Calculated properties

## Ca2SbN3 (C2/m)
r²SCAN+rVV10 results
formation energy: -0.7 eV per atom

## Cs2Ca6Au2PbSb3 (I4mm)
r²SCAN+rVV10 results
formation energy: -0.9 eV per atom

## LaNi2Zn3 (P6/mmm)
DFT (r2SCAN) results
formation energy: -0.4 eV per atom

## Y3Ir3Al (Cmcm)
DFT (r2SCAN) results
formation energy: -1.0 eV per atom

## NaPaO3 (R3c)
r²SCAN+rVV10 results
formation energy: -3.3 eV per atom

## CuRuO2 (R-3m)
DFT (LDA) results
formation energy: -0.8 eV per atom

## (NO2)8(IF6)(PF6)7 (Pm), nonmagnetic calculation
HSE06+D3 results
formation energy: -1.8 eV per atom

## Sr2CdS3 (P2/m)
r²SCAN+rVV10 results
formation energy: -1.9 eV per atom